Calculated properties

r2SCAN gives rock-salt ytterbium monosulfide (Fm-3m, No. 225) (remark: the same as its TO mode, since it is a metal in this method) a zone-center LO phonon frequency of 226 cm⁻¹. Experimentally, YbS (Fm-3m) has a zone-centre LO phonon of 272 cm⁻¹ (300 K).